| Compound | Symmetry | System | Method | Surface energy [J/m^2] |
|---|---|---|---|---|
| CaRuRhC2 | I-4m2, #119 | (100)-oriented surface, 11.1 Å thick | DFT-r2SCAN | 1.44 |